compound & symmetry & case & functional & largest screened d-shell local moment in the paramagnetic phase [μ_B] & instantaneous d-shell moment (maximum over sites) [μ_B] & quasiparticle mass renormalisation \\
\hline
ScIrCoIn (110) surface & F-43m & film thickness 8.9 Å & PBEsol+DMFT & 0.641 & 1.511 & 1.638 \\